* amorphous Ga-Zn oxide (Ga:Zn = 1:5), Zn atom (bonded to 4 O; 3.61 Å from the defect) at an O vacancy (charge 0; the missing O was bonded to 1 Ga and 2 Zn; nearest metals Ga at 1.5 Å, Zn at 1.5 Å, Zn at 2.2 Å, Zn at 3.2 Å and Zn at 3.6 Å): LAK on r2SCAN geometries (remark: such values missed their lab check; a learned potential made the glass) C_Q (e²qQ/h) of ⁶⁷Zn -27.1 MHz